Computed values

I3 Tl1 in Pnma by r2SCAN+rVV10 -> electron band mass 1.10 m₀
C9H12CuN4O4 in P-1 by r2SCAN+rVV10 -> number of 3d electrons per copper atom in filled states 9.3, centroid of the occupied Cu 3d PDOS (E_VBM = 0) -2.02 eV, number of 2p electrons per carbon atom in filled states 2.6, centroid of the occupied C 2p PDOS (E_VBM = 0) -5.24 eV, number of 2p electrons per oxygen atom in filled states 4.9, centroid of the occupied O 2p PDOS (E_VBM = 0) -3.53 eV